Task: estimate the r²SCAN+rVV10 result for Au3P2Rb3 (R-3m).
Answer: ΔHf -0.55 eV/atom